intermetallic Ca2YCu9 [P63/mmc] by r²SCAN → permittivity at 633 nm (ε1) -9.0, permittivity at 633 nm (ε2) 9.5
intermetallic Sc3Cu4Zn2 [C2/m] by r²SCAN → permittivity at 633 nm (ε1) -11, permittivity at 633 nm (ε2) 12
intermetallic In3Ga2Bi4 [C2/m] by r²SCAN+rVV10 → permittivity at 633 nm (ε1) -21, permittivity at 633 nm (ε2) 33
intermetallic SrIn4 [C2/m] by r²SCAN → permittivity at 633 nm (ε1) -5.2, permittivity at 633 nm (ε2) 26
intermetallic PdAuBi [Cmcm] by r²SCAN → permittivity at 633 nm (ε1) -8.4, permittivity at 633 nm (ε2) 31
L12 YPd3 [Pm-3m] by r²SCAN → permittivity at 633 nm (ε1) 17, permittivity at 633 nm (ε2) 11
intermetallic AgGa [Pnma] by r²SCAN → permittivity at 633 nm (ε1) -20, permittivity at 633 nm (ε2) 31
intermetallic NiPd2Al3 [P4/mmm] by r²SCAN → permittivity at 633 nm (ε1) -4.1, permittivity at 633 nm (ε2) 4.0
intermetallic LaRhAg [Pmma] by r²SCAN → permittivity at 633 nm (ε1) -0.08, permittivity at 633 nm (ε2) 21
Y2AsP [P4/mmm] by r²SCAN → permittivity at 633 nm (ε1) 8.1, permittivity at 633 nm (ε2) 10
intermetallic ScAuZn2 [Fm-3m] by r²SCAN → permittivity at 633 nm (ε1) -0.26, permittivity at 633 nm (ε2) 21
strontium ruthenium boride SrRu2B2 [I4/mmm] by r²SCAN → permittivity at 633 nm (ε1) 7.7, permittivity at 633 nm (ε2) 8.3
intermetallic W3Al [Pm-3n] by r²SCAN → permittivity at 633 nm (ε1) 9.4, permittivity at 633 nm (ε2) 27
Ni2RuIrAl4 [R-3m] by r²SCAN → permittivity at 633 nm (ε1) -2.3, permittivity at 633 nm (ε2) 13
samarium silver silicide SmAg2Si2 [I4/mmm] by r²SCAN → permittivity at 633 nm (ε1) 0.35, permittivity at 633 nm (ε2) 15
C2 Sb1 Si1 Ti4 [P-6m2] by r²SCAN → permittivity at 633 nm (ε1) 2.9, permittivity at 633 nm (ε2) 17
HfCuZn2 [Cmcm] by r²SCAN → permittivity at 633 nm (ε1) -0.98, permittivity at 633 nm (ε2) 20
B2 Ru5 Sc2 Si1 [P4/mbm] by r²SCAN → permittivity at 633 nm (ε1) 4.4, permittivity at 633 nm (ε2) 14
intermetallic Ba2AgAu3Zn4 [P-4m2] by r²SCAN → permittivity at 633 nm (ε1) -11, permittivity at 633 nm (ε2) 15
Au2MnAl [P4/mmm] by r²SCAN → permittivity at 633 nm (ε1) -7.3, permittivity at 633 nm (ε2) 25
Ge1 S4 Y5 [I4/m] by r²SCAN → permittivity at 633 nm (ε1) 2.0, permittivity at 633 nm (ε2) 3.1
intermetallic CaAgAl2 [R-3m] by r²SCAN → permittivity at 633 nm (ε1) -8.3, permittivity at 633 nm (ε2) 19
yttrium manganese indium carbide Y2MnInC [P4/mmm] by r²SCAN → permittivity at 633 nm (ε1) 5.0, permittivity at 633 nm (ε2) 17
Mg5NbIr6 [Immm] by r²SCAN → permittivity at 633 nm (ε1) 1.1, permittivity at 633 nm (ε2) 21